DFT results

[r2SCAN+rVV10] BaRu₂O₇ in No. 5: max. AM spin splitting = 0.21 eV, avg. altermagnetic splitting ΔE_avg = 0.068 eV, energy of the lowest non-altermagnetic order relative to the lowest altermagnetic order = 1.5 meV per magnetic atom
[r2SCAN+rVV10] MoOBr3 in P42nm: max. AM spin splitting = 0.06 eV, avg. altermagnetic splitting ΔE_avg = 0.014 eV, energy of the lowest non-altermagnetic order relative to the lowest altermagnetic order = 1.4 meV per magnetic atom
[DFT (r2SCAN)] La2AgRuO6 in P21/c: max. AM spin splitting = 0.28 eV, avg. altermagnetic splitting ΔE_avg = 0.037 eV, energy of the lowest non-altermagnetic order relative to the lowest altermagnetic order = -0.2 meV per magnetic atom
[r2SCAN+U] Co2PdF6 in P42/mnm: max. AM spin splitting = 0.23 eV, avg. altermagnetic splitting ΔE_avg = 0.046 eV, energy of the lowest non-altermagnetic order relative to the lowest altermagnetic order = 5.6 meV per magnetic atom
[r2SCAN+U+rVV10] Co₂(PO₄)F in No. 141: max. AM spin splitting = 0.24 eV, avg. altermagnetic splitting ΔE_avg = 0.057 eV, energy of the lowest non-altermagnetic order relative to the lowest altermagnetic order = 3.5 meV per magnetic atom
[r2SCAN+U] brownmillerite-type La₂Co₂O₅: max. AM spin splitting = 0.12 eV, avg. altermagnetic splitting ΔE_avg = 0.020 eV, energy of the lowest non-altermagnetic order relative to the lowest altermagnetic order = 6.3 meV per magnetic atom
[r2SCAN+U] Co₂SiO₄ in No. 122: max. AM spin splitting = 0.16 eV, avg. altermagnetic splitting ΔE_avg = 0.031 eV, energy of the lowest non-altermagnetic order relative to the lowest altermagnetic order = 4.9 meV per magnetic atom
[r2SCAN+U] CrVCl₄ in No. 15: max. AM spin splitting = 0.16 eV, avg. altermagnetic splitting ΔE_avg = 0.028 eV, energy of the lowest non-altermagnetic order relative to the lowest altermagnetic order = 8.9 meV per magnetic atom
[r2SCAN+U] Mo2BrF5 in I41md: max. AM spin splitting = 0.36 eV, avg. altermagnetic splitting ΔE_avg = 0.072 eV, energy of the lowest non-altermagnetic order relative to the lowest altermagnetic order = 6.8 meV per magnetic atom
[DFT (r2SCAN)] NaCrH4 in P21: max. AM spin splitting = 0.29 eV, avg. altermagnetic splitting ΔE_avg = 0.043 eV, energy of the lowest non-altermagnetic order relative to the lowest altermagnetic order = 0.7 meV per magnetic atom
[r2SCAN+rVV10] CuNi(OH)₂F₂ in No. 4: max. AM spin splitting = 0.27 eV, avg. altermagnetic splitting ΔE_avg = 0.037 eV, energy of the lowest non-altermagnetic order relative to the lowest altermagnetic order = 2.6 meV per magnetic atom
[DFT (r2SCAN)] KCoF₃ in No. 140: max. AM spin splitting = 0.05 eV, avg. altermagnetic splitting ΔE_avg = 0.007 eV, energy of the lowest non-altermagnetic order relative to the lowest altermagnetic order = 24.0 meV per magnetic atom
[r2SCAN+U+rVV10] FeCl2 in Pnnm: max. AM spin splitting = 0.38 eV, avg. altermagnetic splitting ΔE_avg = 0.062 eV, energy of the lowest non-altermagnetic order relative to the lowest altermagnetic order = 8.0 meV per magnetic atom
[r2SCAN+U] TlMnCl₃ in No. 62: max. AM spin splitting = 0.14 eV, avg. altermagnetic splitting ΔE_avg = 0.012 eV, energy of the lowest non-altermagnetic order relative to the lowest altermagnetic order = 4.7 meV per magnetic atom
[r2SCAN+U+rVV10] MnCl₂ in No. 62: max. AM spin splitting = 0.07 eV, avg. altermagnetic splitting ΔE_avg = 0.006 eV, energy of the lowest non-altermagnetic order relative to the lowest altermagnetic order = 2.2 meV per magnetic atom
[DFT (r2SCAN)] Fe₂S₃ in No. 36: max. AM spin splitting = 0.18 eV, avg. altermagnetic splitting ΔE_avg = 0.034 eV, energy of the lowest non-altermagnetic order relative to the lowest altermagnetic order = 9.4 meV per magnetic atom